DFT results

TiSnTaS6 (P3m1) / PBEsol (remark: doubtful: it includes the strain energy of another functional's geometry) / enthalpy of formation: -0.93 eV per atom